We ran r2SCAN+rVV10 on the reaction PH2* + H* → PH* + H2(g) (elimination from an adsorbed fragment; the group's H leaves with the other site's H, and its P atom bonds to that site) at neighbouring atoms of two dimers in one row (Ge-PH2 and Ge-H) on H/Si(001)-(2×1), H-covered everywhere but the reaction site (periodic surface cell, 2.36 nm²) (remark: not checked against measurements; a spin crossing wasn't calculated) and found that its E_act is 2.11 eV and its Ea,rev (from adsorbed products) is 0.76 eV.